activated complex through which SiH$_{2}$Cl$_{2}$ oxidatively adds to RhCl(CO)$_{2}$ in the gas phase to yield Rh(SiH$_{2}$Cl)Cl$_{2}$(CO)$_{2}$, singlet pathway; ωB97X-D3(BJ); Si-Cl distance (breaking bond) 2.26 Å; Si-Cl Mayer bond order (breaking bond) 0.73; Rh-Si distance (forming bond) 2.57 Å; Rh-Si Mayer bond order (forming bond) 0.41; Rh-Cl distance (forming bond) 2.35 Å; Rh-Cl Mayer bond order (forming bond) 0.55
gas-phase conversion of SiF$_{4}$ to SiClF$_{3}$ via protonolysis by HCl with release of HF; ωB97X-D3(BJ); Si-Cl distance (new bond in the first product) 2.00 Å; Si-Cl Mayer bond order (new bond in the first product) 1.28; Hirshfeld charge on the Si in the first product 0.59 e; H-F distance (new bond in the second product) 0.93 Å; H-F Mayer bond order (new bond in the second product) 0.97
addition channel of the gas-phase MoO$_{2}$F$_{2}$ + SiH$_{2}$Cl$_{2}$ reaction leading to MoO(SiH$_{2}$ClO)ClF$_{2}$; ωB97X-D3(BJ); Si-Cl distance (broken bond, in the product) 3.48 Å; Si-Cl Mayer bond order (broken bond, in the product) 0.00; Mo-Cl distance (new bond in the product) 2.30 Å; Mo-Cl Mayer bond order (new bond in the product) 1.05; Si-O distance (new bond in the product) 1.65 Å; Si-O Mayer bond order (new bond in the product) 1.03
gas-phase reaction SiCl3(CH2CH2CH3) + SiH3NHSiH3 → SiCl2(N(SiH3)2)(CH2CH2CH3) + HCl, second reactant: a molecular model of an imide bridge; surface modeled: silicon nitride; ωB97X-D3(BJ); Si-Cl distance (reacting bond in the first reactant) 2.04 Å; Si-Cl Mayer bond order (reacting bond in the first reactant) 1.20; Hirshfeld charge on the Si in the first reactant 0.36 e; H-N distance (reacting bond in the second reactant) 1.01 Å; H-N Mayer bond order (reacting bond in the second reactant) 0.91
the second transition state in the aqueous cleavage of the Si-Cl bond of SiCl3-Cl by acid hydrolysis with H3O⁺, 3 further explicit waters, etchant at 1 mol/L, associative path; at this point: Si-Cl breaks and 2 H transfers; B3LYP-D4/C-PCM; Si-Cl distance (bond to the leaving group) 2.306 Å; magnitude of the imaginary frequency 377 cm-1
first transition state in the aqueous cleavage of the Si-Cl bond of Si(OH)3-Cl by acid hydrolysis with H3O⁺, 3 further explicit waters, etchant at 1 mol/L, associative path; at this point: Si-O forms; B3LYP-D4/C-PCM; Si-Cl distance (bond to the leaving group) 2.135 Å; magnitude of the imaginary frequency 166 cm-1; Si-O distance (forming bond) 2.287 Å; angle between the forming bond and the bond to the leaving group 178 degrees
the gas-phase abstraction SiH2Cl2 + CH3 → SiH2Cl + CH3Cl; ωB97X-D3(BJ); Si-Cl distance (reacting bond in the first reactant) 2.04 Å; Si-Cl Mayer bond order (reacting bond in the first reactant) 1.18; Hirshfeld charge on the Si in the first reactant 0.35 e
gas-phase reaction MoOF4 + SiCl(OSiH3)3 → Mo(OSi(OSiH3)3)ClF4, second reactant: a molecular model of a chloride; surface modeled: silica; ωB97X-D3(BJ); Si-Cl distance (broken bond, in the product) 3.46 Å; Si-Cl Mayer bond order (broken bond, in the product) 0.00; Mo-Cl distance (new bond in the product) 2.31 Å; Mo-Cl Mayer bond order (new bond in the product) 1.05; Si-O distance (new bond in the product) 1.69 Å; Si-O Mayer bond order (new bond in the product) 0.87